DFT results

Ca₄Pd₂PtAg (R-3m, rhombohedral) | r²SCAN | mean interband ε2 from 800 to 2500 nm 33
Ti₂TaGe₆ (C222, orthorhombic) | r²SCAN | mean interband ε2 from 800 to 2500 nm 30
NbNiZn₂ (P4/mmm, tetragonal) | r²SCAN | mean interband ε2 from 800 to 2500 nm 32
IrAl₃ (Cmcm, orthorhombic) | r²SCAN | mean interband ε2 from 800 to 2500 nm 15
YIn2GeTe4 (P2/m) | r2SCAN+rVV10 | mean interband ε2 from 800 to 2500 nm 12
Y₁₀Ge₃As₃ (P-62m, hexagonal) | r²SCAN | mean interband ε2 from 800 to 2500 nm 18
LaPd₄Ga₂ (P4₂/mnm, tetragonal) | r²SCAN | mean interband ε2 from 800 to 2500 nm 39
LaIr₂Zn₄ (P4₂/mnm, tetragonal) | r²SCAN | mean interband ε2 from 800 to 2500 nm 35